{"formula": "Ge3 Zr5", "sg": "P63/mcm, no. 193", "case": "hafnium incorporated on the zirconium sublattice (15-fold site), site fraction 1/20", "xc": "HSE", "energy of substitution [eV]": 0.25}
{"formula": "gamma2-Mn5Al8", "case": "silicon incorporated on the manganese sublattice (next to 6 Al and 6 Mn), site fraction 1/10", "xc": "SevenNet-l3i5 (machine-learned potential)", "energy of substitution [eV]": -0.09}
{"formula": "Ir2 U1", "sg": "Fd-3m, no. 227", "case": "yttrium incorporated on the uranium sublattice, site fraction 1/8", "xc": "r²SCAN", "remark": "doubtful: it includes the strain energy of another functional's geometry", "energy of substitution [eV]": -0.38}
{"formula": "ilmenite-type ZnSnO3", "sg": "R-3", "case": "Be substituting for Zn, 1 in 8", "xc": "r²SCAN", "energy of substitution [eV]": -1.24}
{"formula": "orthorhombic AgCNS", "sg": "Pnnm, no. 58", "case": "iron incorporated on the silver sublattice, site fraction 1/8", "xc": "GAM", "remark": "doubtful: it includes the strain energy of another functional's geometry", "energy of substitution [eV]": 1.37}
{"formula": "Ge1 Ni2", "sg": "P63/mmc, no. 194", "case": "lead incorporated on the germanium sublattice, site fraction 1/12", "xc": "r²SCAN", "energy of substitution [eV]": 1.92}
{"formula": "Be1 Cd1 Ge2 P4", "sg": "I-4, no. 82", "case": "silver incorporated on the cadmium sublattice, site fraction 1/5", "xc": "DFT-LDA", "remark": "doubtful: it includes the strain energy of another functional's geometry", "energy of substitution [eV]": 0.94}
{"formula": "Cr1 N1", "sg": "I4/m, no. 87", "case": "cobalt incorporated on the chromium sublattice, site fraction 1/12", "xc": "HSE", "remark": "doubtful: the cells may differ in a second way, such as a distortion that only some of them made, so their differences needn't come from the stated change", "energy of substitution [eV]": 0.61}
{"formula": "B2 Rh5 Sc2 Si1", "sg": "P4/mbm, no. 127", "case": "antimony incorporated on the silicon sublattice, site fraction 1/4", "xc": "vdW-DF2", "remark": "doubtful: it includes the strain energy of another functional's geometry", "energy of substitution [eV]": 1.09}
{"formula": "beta-Ti3Au", "sg": "Pm-3n, no. 223", "case": "silicon incorporated on the gold sublattice, site fraction 1/8", "xc": "GGA-PBEsol", "energy of substitution [eV]": -0.51}
{"formula": "Co1 Ni9 Pt2", "sg": "P4/mmm, no. 123", "case": "manganese incorporated on the platinum sublattice, site fraction 1/8", "xc": "r²SCAN", "energy of substitution [eV]": -0.41}
{"formula": "Cu1 S4 Sr1 Ta1", "sg": "P21/m, no. 11", "case": "palladium incorporated on the copper sublattice, site fraction 1/4", "xc": "optB88-vdW", "remark": "doubtful: it includes the strain energy of another functional's geometry", "energy of substitution [eV]": 0.82}
{"formula": "As1 Ga3 N1 P1", "sg": "Cm, no. 8", "case": "sulfur incorporated on the arsenic sublattice (site 1 of 2), site fraction 1/6", "xc": "GGA-PBEsol", "energy of substitution [eV]": -0.46}
{"formula": "Ag1 Ba1 Sb1 Se3", "sg": "P21/m, no. 11", "case": "bismuth incorporated on the antimony sublattice, site fraction 1/4", "xc": "r²SCAN", "energy of substitution [eV]": -0.52}
{"formula": "ordered Zn2Sn0.5Ge0.5O4", "sg": "I-4m2, no. 119", "case": "aluminum incorporated on the zinc sublattice, site fraction 1/8", "xc": "GGA-PBEsol", "energy of substitution [eV]": -3.11}
{"formula": "C2 Fe1 Li1 O6", "sg": "R-3, no. 148", "case": "nitrogen incorporated on the oxygen sublattice, site fraction 1/24", "xc": "SOGGA", "remark": "not the ground state; doubtful: it includes the strain energy of another functional's geometry", "energy of substitution [eV]": 3.70}